Q: What does PBEsol give for Tl2CO3 [C2/m, no. 12] (+4.5% biaxial strain in (010), no Poisson relaxation) (remark: doubtful)?
A: The electron effective mass is 0.55 m₀.

Task: estimate the GFN1-xTB (tight binding) result for MoSSe [P-6m2] (-1.5% biaxial strain in the (0001) plane) (remark: doubtful: it relaxed to a cell whose proportions differ from the given one's by over 8%).
Answer: electron effective mass 0.84 m₀

Task: estimate the PBE result for HfZnO3 [R3c, no. 161].
Answer: electron effective mass 0.39 m₀

Q: What does LDA give for ScN [P63/mmc, no. 194] (+1.5% (0001) biaxial strain) (remark: doubtful: the gap is so narrow that the bands may be inverted)?
A: The electron effective mass is 0.32 m₀.

Q: What does r2SCAN give for a sheet of In6Se5S (-2% uniaxial strain along a shortest lattice vector)?
A: The electron effective mass is 0.21 m₀.

Q: What does mBJ give for MnGeO4 [Cmmm, no. 65] (remark: not the ground state)?
A: The electron effective mass is 0.74 m₀.

Q: What does r2SCAN give for YLuO3 [P3m1, no. 156]?
A: The electron effective mass is 0.80 m₀.

Task: estimate the PBE result for NbAlO4 [Pmma, no. 51].
Answer: electron effective mass 3.30 m₀